Simulation summary

* monoclinic HfO₂, sulfur substitutional on oxygen adjacent to a vacant oxygen site, on the O site with 3 Hf neighbours at a mean 2.08 Å and the O site with 3 Hf neighbours at a mean 2.08 Å, net spin 1 μB at charge -1 and 0 μB at charge -2: HSE (remark: it has rearranged away from the named sites; one charge is never the lowest (negative U); the host also self-traps holes; such energies were too low in their lab check) photon energy of vertical emission on hole capture at charge -2, if radiative 4.60 eV